First-principles data

the gas-phase reaction Ni(CO)3(OH2) → Ni(CO)2(OH2) + CO was studied in r2SCAN-D4//PBE0-D3(BJ) (remark: this method missed its lab check), where its bond strength as the dissociation enthalpy at T = 298 K equals 133.5 kJ/mol.
Within PBE0-D3(BJ), the gas-phase reaction AlF3(py) → AlF3 + pyridine (py: pyridine) (remark: this method missed its lab check) is found to have a bond strength as the dissociation enthalpy at T = 298 K of 180.6 kJ/mol and a molar reaction entropy Δ_rS_m at 298 K and 1 bar of 151 J/(mol K).
the gas-phase reaction PH2(CF3) → PH2 + CF3 was studied in r2SCAN-D4//PBE0-D3(BJ), where its bond strength as the dissociation enthalpy at T = 298 K equals 277.9 kJ/mol.
the gas-phase reaction Ga(CF3)Cl2 → GaCl2 + CF3 was studied in r2SCAN-D4//PBE0-D3(BJ) (remark: not checked against measurements), where its bond strength as the dissociation enthalpy at T = 298 K equals 253.9 kJ/mol.
Within ωB97M-V//PBE0-D3(BJ), the gas-phase reaction Y(NHMe)3 → Y(NHMe)2 + NHMe (remark: not checked against measurements) is found to have a bond strength as the dissociation enthalpy at T = 298 K of 373.1 kJ/mol, a Gibbs free energy of reaction at 298 K and 1 bar of 323 kJ/mol, a Gibbs free energy of reaction at 500 K and 1 bar of 287 kJ/mol and a Gibbs free energy of reaction at 700 K and 1 bar of 252 kJ/mol.
the gas-phase reaction Zn(C5Me5)2 → Zn(C5Me5) + C5Me5 was studied in r2SCAN-D4//PBE0-D3(BJ) (remark: not checked against measurements), where its bond strength as the dissociation enthalpy at T = 298 K equals 211.2 kJ/mol.
the gas-phase reaction NHBr2 → NHBr + Br was studied in CCSD(T)//PBE0-D3(BJ) (remark: not checked against measurements), where its bond strength as the dissociation enthalpy at T = 298 K equals 161.0 kJ/mol.
Within r2SCAN-D4//PBE0-D3(BJ), the gas-phase reaction Hf(NMe2)3(OMe) → Hf(NMe2)3 + OMe (remark: not checked against measurements) is found to have a bond strength as the dissociation enthalpy at T = 298 K of 476.3 kJ/mol.